DFT results

C1 Ge1 Si1 Sn1 (#160), (11-20) surface, 9.4 Å film by r2SCAN meta-GGA -> mean density of states in a window of roughly ±0.2 eV centred on EF 0.181 states/eV per atom